According to r2SCAN+rVV10, CaIn5S8 [F-43m] has a lightness (L*) of 50, a CIELAB red-green coordinate a* of -2, a CIELAB b* of -8 and a C* value in CIELAB color space of 8. At the r2SCAN level, Gd6C3Cl5 [#12] shows a lightness (L*) of 54, a CIELAB red-green coordinate a* of -1, a CIELAB b* of 3 and a C* value in CIELAB color space of 3. According to r2SCAN+rVV10, Hg3Te2Se [Imm2] has a lightness (L*) of 68, a CIELAB red-green coordinate a* of 1, a CIELAB b* of 7 and a C* value in CIELAB color space of 7. According to r2SCAN, HfTa3Mn4 [P4/mmm] has a lightness (L*) of 80, a CIELAB red-green coordinate a* of 0.00, a CIELAB b* of -2 and a C* value in CIELAB color space of 2.